{"formula": "AlMoCrV3", "sg": "I4/mmm, tetragonal", "xc": "HSE06 hybrid DFT", "volume [Å³ per atom]": 13.4}
{"formula": "Cd3MgS2Se2(11-20)", "sg": "R3m, rhombohedral", "case": "8.4-Å-thick slab", "xc": "r2SCAN meta-GGA", "electron affinity [eV]": 3.97}
{"formula": "SnMgCs2Te4", "sg": "I-42m, tetragonal", "xc": "DFT (PBEsol)", "remark": "without LO-TO splitting", "highest zone-center phonon frequency [cm⁻¹]": 244}
{"formula": "NiPt2Co2Fe5(110)", "sg": "P4mm, tetragonal", "case": "7.6-Å-thick slab", "xc": "r2SCAN meta-GGA", "density of states within about 0.2 eV of the Fermi level [states/eV per atom]": 0.624, "largest spin moment on one atom [μB]": 3.417}
{"formula": "Pt2VS3Se3", "sg": "Cm, monoclinic", "case": "2D sheet, 2L", "xc": "rev-vdW-DF2", "calculated band gap [eV]": 0.00}
{"formula": "ScBN2(001)", "sg": "C2/m, monoclinic", "case": "4.9-Å-thick slab", "xc": "rev-vdW-DF2", "density of states within about 0.2 eV of the Fermi level [states/eV per atom]": 0.146}
{"formula": "Ni4Ca3Si4", "sg": "I-43m, cubic", "case": "neutral Ni(Si), 33-atom supercell, elemental reference states", "xc": "DFT-LDA", "remark": "doubtful: it includes the strain energy of another functional's geometry", "formation energy [eV]": 1.85}
{"formula": "PtBaTeO6(11-20)", "sg": "P312, trigonal", "case": "7.9-Å-thick slab", "xc": "HSE06 hybrid DFT", "remark": "doubtful: the cells may differ in a second way, such as a distortion that only some of them made, so their differences needn't come from the stated change", "electron affinity [eV]": 4.39}
{"formula": "Nb3Ti2N5", "sg": "I4/mmm, tetragonal", "xc": "SevenNet-0 (machine-learned potential)", "shear modulus (Hill average) [GPa]": 106.9, "Young's modulus (Hill average) [GPa]": 284.6, "elastic constant C11 [GPa]": 406.2, "elastic constant C12 [GPa]": 280.6, "elastic constant C13 [GPa]": 156.5, "elastic constant C33 [GPa]": 530.4}
{"formula": "ZnNi2Mo", "case": "(110)-oriented film, thickness ≈ 7 Å, Cr substituted for the outermost Mo", "xc": "DFT (PBEsol)", "mean distance to the nearest neighbour [Å]": 2.468, "height between the outermost atoms [Å]": 5.717, "distance from a replaced site to the nearest atom of the rest of the film [Å]": 2.505}
{"formula": "U2SbN2(11-20)", "sg": "P-3m1, trigonal", "case": "5.7-Å-thick slab", "xc": "DFT-LDA", "net magnetic moment [μB per atom]": 0.51}
{"formula": "Cs2PdSb2", "sg": "Cmcm", "case": "(010) surface, 7.5 Å film", "xc": "HSE06 hybrid DFT", "calculated band gap [eV]": 1.39}
{"formula": "ZnMg7O8", "sg": "Cm, monoclinic", "case": "F(O) (site 3 of 8), 1 of 32 replaced", "xc": "DFT (PBEsol)", "substitution energy [eV]": 0.73}
{"formula": "Sn2Rh2Sr", "sg": "I4/mmm, tetragonal", "xc": "r2SCAN meta-GGA", "formation energy [eV per atom]": -0.67}
{"formula": "MgSc3Ru2", "sg": "P4/mmm", "case": "(110) surface, 4.5 Å film", "xc": "HSE06 hybrid DFT", "remark": "doubtful", "density of states within about 0.2 eV of the Fermi level [states/eV per atom]": 0.642}
{"formula": "RhMoNbTa", "sg": "F-43m, cubic", "case": "Au(Rh), 1 of 8 replaced", "xc": "HSE12s", "density of states within about 0.4 eV of the Fermi level [states/eV per atom]": 0.701}